{"compound": "(0001) face of beta-Si₃N₄ bearing 6.0 NH₂ and 6.0 NH species per square nanometre", "system": "C atom (in C9H17N2Zr; bonded to 3 H and N; one of 4 alike) of the adsorbed product of the step N-H* + ZrCp(NMe2)3 → N-Zr(C5H5)(NMe2)2* + HNMe2, adsorbed at an areal density of 0.67/nm²", "method": "r2SCAN ΔSCF on r2SCAN+rVV10 geometries", "remark": "its lab check passed, but had no case like this; the product may have lower forms", "C 1s XPS binding energy referred to the vacuum level of the surface before adsorption and calibrated to a single measured peak [eV]": 289.76}
{"compound": "bare Mo(110) slab", "system": "C atom (bonded to 3 H and C; one of 3 alike) of intact adsorbed AlEt3, adsorbed at an areal density of 0.89/nm²", "method": "PBEsol ΔSCF on r2SCAN+rVV10 geometries", "remark": "its lab check passed, but had no case like this; at best metastable, as a reacted form is lower", "Fermi-referenced C 1s XPS binding energy calibrated to a single measured peak [eV]": 284.55}